Q: What does rev-vdW-DF2 give for CHCCHCHO(a) → CHCCHCO(a) + H(a) on the Rh(100) facet?
A: The breaking C-H bond distance at the TS is 1.34 Å, the modulus of the imaginary harmonic frequency of the transition structure on a rigid slab is 85 cm^-1, the Bader charge on the adsorbate in the transition state (net) is -0.53 e and the ΔE_ZPE‡ for the forward reaction is -0.16 eV.

Task: estimate the rev-vdW-DF2 result for CH3C(CH2)CH3* → CH3C(CH)CH3* + H* on D0₂₃-ZrAl3(110), Al-terminated.
Answer: breaking C-H bond distance at the TS 1.83 Å, modulus of the imaginary harmonic frequency of the transition structure on a rigid slab 862 cm^-1, Bader charge on the adsorbate in the transition state (net) -2.03 e and ΔE_ZPE‡ for the forward reaction -0.19 eV

Q: What does rev-vdW-DF2 give for the surface reaction CH(ad) → C(ad) + H(ad) on Ir(111) with coadsorbed oxygen at 9.7 atoms/nm² (cell cross-section 1.03 nm^2) (remark: the barrier may be too high, as the path starts above the reactants' lowest state; the layer rearranges into a higher form than its reference, and a lower one may exist; the search may have missed a lower arrangement of the layer)?
A: The breaking C-H bond distance at the TS is 1.60 Å, the modulus of the imaginary harmonic frequency of the transition structure on a rigid slab is 842 cm^-1, the Bader charge on the adsorbate in the transition state (net) is -0.34 e and the ΔE_ZPE‡ for the forward reaction is -0.14 eV.

Q: What does rev-vdW-DF2 give for CH3NN(a) → CH2NN(a) + H(a) on the Pt(111) facet?
A: The breaking C-H bond distance at the TS is 1.70 Å, the modulus of the imaginary harmonic frequency of the transition structure on a rigid slab is 676 cm^-1, the Bader charge on the adsorbate in the transition state (net) is -0.32 e and the ΔE_ZPE‡ for the forward reaction is -0.18 eV.

Q: What does rev-vdW-DF2 give for the reaction Me-amd* → CH3NC(CH3)NCH2* + H* on Al-terminated Ni2Al3(10-11) (Me-amd: N,N'-dimethylacetamidinate)?
A: The breaking C-H bond distance at the TS is 1.65 Å, the modulus of the imaginary harmonic frequency of the transition structure on a rigid slab is 690 cm^-1, the Bader charge on the adsorbate in the transition state (net) is -2.44 e and the ΔE_ZPE‡ for the forward reaction is -0.20 eV.

Task: estimate the rev-vdW-DF2 result for the reaction Ru(cymene)(chd)* + O* → Ru(cyclo[C(C(CH3)2)CHCHC(CH3)CHCH])(chd)* + OH* on Ru(0001) precovered with 5.0 O per nm² (1.59 nm² cell, chd: 1,3-cyclohexadiene, cymene: p-cymene).
Answer: breaking C-H bond distance at the TS 1.66 Å, H-O bond length in the transition state (forming bond) 1.03 Å, modulus of the imaginary harmonic frequency of the transition structure on a rigid slab 205 cm^-1, Bader charge on the adsorbate in the transition state (net) -0.50 e and ΔE_ZPE‡ for the forward reaction -0.19 eV

Task: estimate the rev-vdW-DF2 result for the reaction NiCp(NO)* → Ni(cyclo[CCHCHCHCH])(NO)* + H* on Ni/Si-terminated NiSi(111) precovered with 5.2 CH3 per nm² (1.16 nm² cell) (remark: the barrier may be too high, as the path starts above the reactants' lowest state; the layer rearranges into a higher form than its reference, and a lower one may exist).
Answer: breaking C-H bond distance at the TS 1.97 Å, modulus of the imaginary harmonic frequency of the transition structure on a rigid slab 326 cm^-1, Bader charge on the adsorbate in the transition state (net) -2.16 e and ΔE_ZPE‡ for the forward reaction -0.16 eV